Computed values

Task: estimate the GGA-PBE result for the (11-20) facet of ClI2Na3 [#164] (4.4-Å-thick slab).
Answer: electron affinity 2.31 eV

Q: What does MACE-MPA-0+D3(BJ) (machine-learned potential) give for the (0001) surface of alpha-quartz SiO2 [P3221] (9.1 Å film)?
A: The γ_surf is 2.40 J m⁻².
Experimentally, SiO2 (quartz, P3121) has a mean surface energy of 0.78 J/m² (powder).

Task: estimate the GGA-PBEsol result for neutral interstitial As (As_i) in Al2AsP [#156] (pure-element reservoirs, 36-atom supercell).
Answer: formation energy E_f 2.87 eV

Task: estimate the r²SCAN result for a neutral vacant Sn site (Va_Sn) in D019 Mg3Sn (24-site supercell).
Answer: average outward breathing displacement of the defect's nearest neighbours -0.027 Å and maximum atomic displacement in the host lattice 0.051 Å